DFT results

Within PET-MAD-S 1.6 (machine-learned potential), LuZrAu₄ in C2/m, No. 12 (remark: without LO-TO splitting) is found to have a top zone-centre optical mode of 173 cm⁻¹.

Within EAM (force field), Ni₂Al₅ in R3̄m, No. 166 (remark: without LO-TO splitting) is found to have a top zone-centre optical mode of 350 cm⁻¹.

Within PET-OMat-S (machine-learned potential), PdNiSi₂ in Pmn2₁, No. 31 (remark: without LO-TO splitting) is found to have a top zone-centre optical mode of 415 cm⁻¹.

ordered Ba₀.₅Sr₀.₅F₂ in Pmn2₁, No. 31 was studied in PET-MAD-S 1.6 (machine-learned potential) (remark: without LO-TO splitting), where its top zone-centre optical mode equals 359 cm⁻¹.

ordered NiGe₀.₅Si₀.₅ in Pmc2₁, No. 26 was studied in PET-OMat-S (machine-learned potential) (remark: without LO-TO splitting), where its top zone-centre optical mode equals 363 cm⁻¹.

Within PBE+D3(BJ), Sn₃ZnO₄ in Pmm2, No. 25 (remark: without LO-TO splitting) is found to have a top zone-centre optical mode of 537 cm⁻¹.

Mg2CdZn2S5 in R3m was studied in GGA-PBEsol (remark: without LO-TO splitting), where its top zone-centre optical mode equals 384 cm⁻¹.

Within GGA-PBE, Mg₅Cd in C2/m, No. 12 (remark: without LO-TO splitting) is found to have a top zone-centre optical mode of 254 cm⁻¹.

NbMo2 in Fmmm was studied in PET-MAD-S 1.6 (machine-learned potential) (remark: without LO-TO splitting), where its top zone-centre optical mode equals 209 cm⁻¹.

Within PET-OMAD-S (machine-learned potential), YScIn2N4 in C2/m (remark: without LO-TO splitting) is found to have a top zone-centre optical mode of 575 cm⁻¹.

ScVGe₂Si₂ in Amm2, No. 38 was studied in MACE-MPA-0 (machine-learned potential) (remark: without LO-TO splitting), where its top zone-centre optical mode equals 362 cm⁻¹.

Lu4IrCuZn2 in R-3m was studied in SevenNet-l3i5 (machine-learned potential) (remark: without LO-TO splitting), where its top zone-centre optical mode equals 126 cm⁻¹.

Within SevenNet-0 (machine-learned potential), yttrium niobate in P2₁, No. 4 (remark: without LO-TO splitting) is found to have a top zone-centre optical mode of 733 cm⁻¹. Measurements on YNbO4 (M fergusonite (monoclinic), C2/c) find a highest zone-centre phonon of 832 cm⁻¹ (Raman-active modes only, Raman spectroscopy).

W₂MoS₅Se in Cm, No. 8 was studied in MACE-MPA-0+D3(BJ) (machine-learned potential) (remark: without LO-TO splitting), where its top zone-centre optical mode equals 453 cm⁻¹.

Si₃As₃N in P6₃/m, No. 176 was studied in PET-MAD-S 1.6 (machine-learned potential) (remark: without LO-TO splitting), where its top zone-centre optical mode equals 834 cm⁻¹.

Within PET-OMAD-S (machine-learned potential), In2AlAs2Sb in P3m1 (remark: without LO-TO splitting) is found to have a top zone-centre optical mode of 340 cm⁻¹.